{"compound": "gaseous Ge(SiH3)2", "system": "name: bis(silyl)germanium", "method": "binary-encounter-Bethe (BEB) theory on Hartree-Fock orbitals with an ωB97M-V threshold", "remark": "not checked against measurements", "maximum total electron-impact ionization cross section [Å²]": 13.3, "electron energy at the ionization cross section maximum [eV]": 54}
{"compound": "gaseous RuF4", "system": "name: ruthenium tetrafluoride", "method": "binary-encounter-Bethe (BEB) theory on Hartree-Fock orbitals with an ωB97M-V threshold", "remark": "not checked against measurements; Hartree-Fock's electronic state may differ from DFT's", "maximum total electron-impact ionization cross section [Å²]": 7.64, "electron energy at the ionization cross section maximum [eV]": 122}
{"compound": "gaseous Si(nBu)F3", "system": "name: butyltrifluorosilane", "method": "binary-encounter-Bethe (BEB) theory on Hartree-Fock orbitals with an ωB97M-V threshold", "remark": "not checked against measurements", "maximum total electron-impact ionization cross section [Å²]": 14.6, "electron energy at the ionization cross section maximum [eV]": 90}
{"compound": "gaseous Hdmpd", "system": "name: 2,4-dimethyl-1,3-pentadiene", "method": "binary-encounter-Bethe (BEB) theory on Hartree-Fock orbitals with an ωB97M-V threshold", "maximum total electron-impact ionization cross section [Å²]": 17.3}
{"compound": "gaseous ReH4", "system": "name: rhenium tetrahydride", "method": "binary-encounter-Bethe (BEB) theory on Hartree-Fock orbitals with an ωB97M-V threshold", "remark": "not checked against measurements; Hartree-Fock's electronic state may differ from DFT's", "maximum total electron-impact ionization cross section [Å²]": 7.42, "electron energy at the ionization cross section maximum [eV]": 66}
{"compound": "gaseous α-terpinene", "system": "name: 1-isopropyl-4-methyl-1,3-cyclohexadiene", "method": "binary-encounter-Bethe (BEB) theory on Hartree-Fock orbitals with an ωB97M-V threshold", "maximum total electron-impact ionization cross section [Å²]": 24.1}
{"compound": "gaseous BCl(OtBu)", "system": "name: (tert-butoxo)chloroboron", "method": "binary-encounter-Bethe (BEB) theory on Hartree-Fock orbitals with an ωB97M-V threshold", "remark": "not checked against measurements", "maximum total electron-impact ionization cross section [Å²]": 16.1, "electron energy at the ionization cross section maximum [eV]": 78}
{"compound": "gaseous ZnEt(NEtMe)", "system": "name: ethyl(ethylmethylamido)zinc", "method": "binary-encounter-Bethe (BEB) theory on Hartree-Fock orbitals with an ωB97M-V threshold", "remark": "not checked against measurements", "maximum total electron-impact ionization cross section [Å²]": 19.0, "electron energy at the ionization cross section maximum [eV]": 76}
{"compound": "gaseous P(SH)2", "system": "name: bis(sulfanyl)phosphorus", "method": "binary-encounter-Bethe (BEB) theory on Hartree-Fock orbitals with an ωB97M-V threshold", "remark": "not checked against measurements", "maximum total electron-impact ionization cross section [Å²]": 11.6, "electron energy at the ionization cross section maximum [eV]": 60}
{"compound": "gaseous InCl2(NHtBu)", "system": "name: (tert-butylamido)dichloroindium", "method": "binary-encounter-Bethe (BEB) theory on Hartree-Fock orbitals with an ωB97M-V threshold", "remark": "not checked against measurements", "maximum total electron-impact ionization cross section [Å²]": 21.9, "electron energy at the ionization cross section maximum [eV]": 76}
{"compound": "gaseous IrOCl3", "system": "name: trichlorooxoiridium", "method": "binary-encounter-Bethe (BEB) theory on Hartree-Fock orbitals with an ωB97M-V threshold", "remark": "not checked against measurements; Hartree-Fock's electronic state may differ from DFT's", "maximum total electron-impact ionization cross section [Å²]": 14.4, "electron energy at the ionization cross section maximum [eV]": 79}
{"compound": "gaseous MoMe", "system": "name: methylmolybdenum", "method": "binary-encounter-Bethe (BEB) theory on Hartree-Fock orbitals with an ωB97M-V threshold", "remark": "not checked against measurements; Hartree-Fock's electronic state may differ from DFT's", "maximum total electron-impact ionization cross section [Å²]": 9.44, "electron energy at the ionization cross section maximum [eV]": 64}
{"compound": "gaseous InCpCl2", "system": "name: dichloro(cyclopentadienyl)indium", "method": "binary-encounter-Bethe (BEB) theory on Hartree-Fock orbitals with an ωB97M-V threshold", "remark": "not checked against measurements", "maximum total electron-impact ionization cross section [Å²]": 20.0, "electron energy at the ionization cross section maximum [eV]": 74}
{"compound": "gaseous Hf(OMe)4(NCMe)", "system": "name: (acetonitrile)tetramethoxohafnium", "method": "binary-encounter-Bethe (BEB) theory on Hartree-Fock orbitals with an ωB97M-V threshold", "remark": "not checked against measurements; Hartree-Fock's electronic state may differ from DFT's", "maximum total electron-impact ionization cross section [Å²]": 27.8, "electron energy at the ionization cross section maximum [eV]": 84}
{"compound": "gaseous Ni(EtCp)(OH)", "system": "name: (ethylcyclopentadienyl)(hydroxo)nickel", "method": "binary-encounter-Bethe (BEB) theory on Hartree-Fock orbitals with an ωB97M-V threshold", "remark": "not checked against measurements; its ionization threshold is unsure; Hartree-Fock's electronic state may differ from DFT's", "maximum total electron-impact ionization cross section [Å²]": 19.2, "electron energy at the ionization cross section maximum [eV]": 83}
{"compound": "gaseous Zr(vinyl)(OMe)3", "system": "name: trimethoxo(vinyl)zirconium", "method": "binary-encounter-Bethe (BEB) theory on Hartree-Fock orbitals with an ωB97M-V threshold", "remark": "not checked against measurements; Hartree-Fock's electronic state may differ from DFT's", "maximum total electron-impact ionization cross section [Å²]": 21.6, "electron energy at the ionization cross section maximum [eV]": 82}